With r2SCAN+rVV10, we obtain for the band of the bend of OH bonded to Si (mixed with the Si-O stretch of OH bonded to Si; one mode per cell) at the reacting site before the step La-O-H* + Hf(NMe2)4 → La-O-Hf(NMe2)3* + HNMe2 (earlier: LaCp3 binds at O-H and loses Cp as CpH, then H2O replaces the grafted group's Cp with OH, releasing CpH (twice)) on (101)-oriented alpha-cristobalite SiO2 with 4.9 Q3 Si-OH surface sites per nm² (1.6 nm² cell) (remark: such values missed their lab check in r2SCAN+rVV10; other bonds also changed, which the equation doesn't show) a harmonic wavenumber of 870 cm-1.